When MnMgTe2 [#115] is calculated with the RPA on the spins' coupling (on r2SCAN+U's orbitals), the FM stabilisation energy in the random-phase approximation (RPA) is -25 meV per magnetic atom and the RPA cation–anion–cation exchange constant is -6.1 meV.